Task: estimate the r2SCAN+rVV10 result for TiNb2Ni3Cu3Al3 in Imm2, #44.
Answer: mean atomic volume 13.2 Å³ per atom